formula	symmetry	case	theory	remark	result
m-HfO2 (P21/c) with 12.5 cat.% Ce clustered on adjacent cation sites	-	stress-free, Hf28Ce4O64 cell	r2SCAN+rVV10	-	mean static dielectric constant at fixed strain 19.3; smallest eigenvalue of the static εr tensor at zero strain change 16.3; second-largest principal static permittivity at constant strain 19.8; largest principal low-frequency dielectric constant, clamped (fixed strain) 21.8
clean NiAl(110) slab	-	S atom (bonded to H and C, and to Ni of the surface) of intact adsorbed EtSH, coverage 1.08 per nm²	r2SCAN ΔSCF on r2SCAN+rVV10 geometries	not checked against measurements	core-level S 2p3/2 binding-energy shift (relative to S bonded to H and C in gaseous EtSH, after adding the adsorbate-free surface's work function) -0.66 eV; initial-state part of the S 2p3/2 shift (relative to S bonded to H and C in gaseous EtSH, after adding the adsorbate-free surface's work function) 2.37 eV; final-state (screening) part of the S 2p3/2 shift (relative to S bonded to H and C in gaseous EtSH, after adding the adsorbate-free surface's work function) -3.03 eV
polar Pca2₁ phase of ZrO2 with 12.5 cat.% Ga and F on 6.25% of anion sites	-	stress-free, one quasi-random Zr28Ga4O60F4 cell	r2SCAN+rVV10	not checked against measurements; uncertain, as one strain is very soft	K_VRH 185 GPa; G_VRH 83 GPa
O_i defect in amorphous In-Ga-Zn oxide, cation ratio In:Ga:Zn = 1:2:1	-	at a site where it rests at charge 0 as a peroxide ion, with O bonded to Zn at 2.00 Å, Zn at 2.03 Å, Zn at 2.14 Å, and O bonded to Ga at 2.03 Å, Fermi level at the conduction band minimum, against ½O2	HSE06	a learned potential made the glass; not checked against measurements, and a related check on crystals missed; one site in one model	defect formation energy, q = 0 0.89 eV; defect formation energy, q = -2 -1.21 eV
Mo interstitial in a-Ga2O3	-	charge +5, mean over cells' lowest sites	r2SCAN	this method missed its lab check; a learned potential made the glass	d_min(Mo–X), X = any neighbouring atom 1.79 Å
diamond(111), with one H on each top C atom	-	band of the C-H stretch of CH bonded to three C (mixed with the motion of the slab's own bonds; 16 modes per cell), 0.9 nm² cell	PBEsol	-	average length of the bonds undergoing the stretching vibration 1.116 Å
anatase titanium(IV) oxide	I4_1/amd, No. 141	F_i	HSE06	a lower state may be missing; the host's gap is unsure; the guest may have taken a host atom's site; this method missed its lab check	(+1/+2) thermodynamic transition level above the valence band edge 1.02 eV; (+1/+2) thermodynamic transition level below the conduction band edge 2.66 eV; (−1/+1) thermodynamic transition level above the valence band edge 2.48 eV; (−1/+1) thermodynamic transition level below the conduction band edge 1.21 eV
gaseous LuH2	-	name: lutetium dihydride	binary-encounter-Bethe (BEB) theory on Hartree-Fock orbitals with an ωB97M-V threshold	not checked against measurements; Hartree-Fock's electronic state may differ from DFT's	electron-impact total ionization cross section (TICS) at 50 eV 6.08 Å²; electron-impact total ionization cross section (TICS) at 70 eV 6.05 Å²; electron-impact total ionization cross section (TICS) at 100 eV 5.69 Å²; electron-impact total ionization cross section (TICS) at 200 eV 4.49 Å²; electron-impact total ionization cross section (TICS) at 500 eV 2.87 Å²; electron-impact total ionization cross section (TICS) at 1000 eV 1.91 Å²
amorphous SiO2 with 4.1 OH per 100 Å² of surface	-	reaction O-H* + Ru(PhEt)(Et-chd) → O-Ru(PhEt)(Et-chd·H)* (Ru(PhEt)(Et-chd) = (1-ethyl-1,4-cyclohexadiene)(ethylbenzene)ruthenium) at a full inhibitor layer of trimethoxy(propyl)silane (bound by Si(nPr)(OMe)3 + H* → SiC5H13O2* + CH4O; 2.8 per nm²), less one molecule per cell,, 1.45 nm² cell, gas at 10 Pa	transition-state theory on r2SCAN+rVV10	not checked against measurements; from a constrained structure, not a true saddle; one patch of a glass that a learned potential made; the slab has a lower form; with estimated vibrations	Ea(from adsorbed state, 250 °C) in the Arrhenius rate law 2.34 eV; base-10 logarithm of the Arrhenius A factor for reaction from the adsorbed precursor state in s⁻¹ at 250 °C 13.0; decadic logarithm of the rate coefficient in s⁻¹ for reaction out of the adsorbed state at 250 °C -9.6; log10 kr (reverse reaction, kr in s⁻¹) at 250 °C 1.7; log10 of the one-way (forward) rate per site in s⁻¹ at 250 °C, with no reverse reaction -15.7
interstitial F at the (211) twin boundary in θ-CuAl2	-	one solute atom per 0.74 nm²	r2SCAN	not checked against measurements	Rice-Wang ΔW_sep per solute, no solute migration to a better surface site after cleavage (< 0 embrittling) -0.80 eV; change in work of separation per unit area (solute left in its as-cleaved position) -0.17 J/m2; bulk-to-free-surface segregation energy of an interstitial solute in CuAl2, solute left as cleaved (negative ⇒ segregation favoured) -1.27 eV
bcc Mo(110)/C (3.6 atoms/nm²)/bcc Mo(110) interface	-	listed from the bottom up, close-packed rows parallel	r2SCAN	an idealized interface	mean Bader charge of the interlayer's C atoms -1.54 e; minimum C-Mo internuclear distance 2.00 Å
F-bearing a-HfO2 + 0.8 HF(ads)/nm² in a rearranged geometry	-	1.20 nm² cell	r2SCAN+rVV10	from a provisional projection; one patch of a glass that a learned potential made	mean ICOHP per F–Hf bond, added F with 2 Hf neighbours -4.07 eV; average F–Hf ICOBI of added F atoms coordinated to 2 Hf 0.41
Ni substituting for Si at the coincidence interface of Pnma NiSi(010) with Ta-terminated WC-type TaN(0001)	-	one antisite atom per 1.42 nm², matched at 5:19 surface cells, rotated by 7.4°, TaN strained by 3.5% and -3%	PBEsol	the same calculation in r2SCAN missed its lab check; an idealized interface, with no sites tried inside the TaN; the conductor would break within itself first	Rice–Wang cohesion change ΔW_sep per antisite atom on the NiSi fracture surface (negative means embrittling, positive means strengthening) 0.10 eV
isolated neutral I–Bi atom pair	-	lowest electronic state found, relative to the separate atoms	scalar-relativistic ωB97M-V	not checked against measurements; lacks spin-orbit coupling, which matters here	interatomic potential at 2 Å 5.980 eV; interatomic potential at 2.2 Å 1.044 eV; interatomic potential at 2.4 Å -1.211 eV; interatomic potential at 2.6 Å -2.073 eV
the product complex of the gas-phase ligand exchange InCl3 + AlH3 → InHCl2 + AlH2Cl	-	singlet	PBE0-D3(BJ)//ωB97X-D3(BJ)	not checked against measurements	enthalpy at 298 K with respect to the infinitely separated reactants -209.3 kJ mol⁻¹
gas-phase reaction Sc(iBu)3 → ScH(iBu)2 + Me2C=CH2	-	-	PBE0-D3(BJ)	not checked against measurements; the saddle lies below the separated products	ΔH‡ (298 K), one step 65.7 kJ mol⁻¹; one-step activation entropy at 298 K and 1 bar -4 J/(mol K)
4H-carborundum	P6_3mc, No. 186	nearest-neighbor H_i–V_Si pair, 4H polytype, charge -1, spin 1, on the hexagonal site of Si, about C3v symmetry, nucleus: C with 3 Si at 1.83 Å, with the most spin, mean of 3 alike	r2SCAN on HSE06 geometries	-	net unpaired spin inside the atomic Voronoi polyhedron 0.516 electrons
HfZrO4	Pc	vacancy of O, an ordered alloy, in its lowest form at each charge	r2SCAN	not checked against measurements	relaxation volume ΔV_rel of the 0 charge state -2.0 Å³; slope of the defect formation energy versus biaxial strain in the (001) plane (tensile positive) for charge state 0 9 meV/%; ∂E_form/∂ε for [100] uniaxial loading with free lateral relaxation, tensile strain positive, charge 0 10 meV/%
fourth transition state in the aqueous cleavage of the Si-N bond of Si(NH2)F2-NH2 (a cluster model of silicon nitride) by F⁻	-	3 further explicit waters, etchant at 1 mol/L, associative path; at this point: Si-F forms	B3LYP-D4/C-PCM	-	Si–N(leaving group) distance 1.928 Å; modulus of the imaginary frequency ωi 148 1/cm; internuclear distance of the nascent Si–F bond 2.398 Å; angle between the incoming and leaving groups at the reaction center 72 deg
MgSiO3 with an amorphous structure	-	reaction Si-O + H2O → Si-OH + H-O of one molecule with one Si-O bond, at one 1.55 Å bond picked for a low transition state, with the attacked Si bonded to 4 O, and the leaving O to 1 Si and 1 Mg at an angle of 151° to the bond, at the transition state	r2SCAN+rVV10	a learned potential made the glass; other bonds change too; the attacked bond doesn't fully break	distance of the departing oxygen atom from the attacked silicon atom 1.64 Å; r(Si_attacked–O_molecule) 2.29 Å; separation between the incoming molecule's O and the transferred H 1.48 Å; distance between the leaving O and the transferred H 1.05 Å
Langmuir–Hinshelwood step cyclo[C(CH)CHCHCHCH](a) + O(a) → cyclo[C(C)CHCHCHCH](a) + OH(a) over Ir(211)	-	-	r2SCAN+rVV10//rev-vdW-DF2	the same calculation in rev-vdW-DF2 missed its lab check	Ea relative to separately adsorbed reactants 1.45 eV
intermediate formed during Si–O scission of Si(OH)3-OSi(OH)3 (SiO2 model cluster) by OH⁻ in water	-	2 further explicit waters, etchant at 1 mol/L, associative path; at this point: adduct	B3LYP-D4/C-PCM	-	Si–O(leaving group) distance 1.753 Å
Ge(110) surface with all other sites capped by H	-	band of the bend of GeH bonded to three Ge (6 modes per cell) at the reacting site after the step Si2H6(g) → Si2H5* + H* (at two bonded surface atoms (bare Ge and bare Ge)), 1.4 nm² cell	rev-vdW-DF2	the product may have lower forms	intensity-weighted average harmonic wavenumber 543 1/cm
fluorine-on-oxygen substitutional defect in InGaZnO4 (amorphous, low density, 5.24 g/cm³)	-	at an O site originally bonded to Ga at 1.86 Å, Ga at 1.90 Å, Zn at 2.03 Å, Zn at 2.27 Å, Fermi level at the conduction band minimum, against ½F2 and ½O2	HISS	a learned potential made the glass; not checked against measurements; one site in one model; the ion has left its site, so it's more like an interstitial near a neutral vacancy	defect formation energy, q = -1 0.48 eV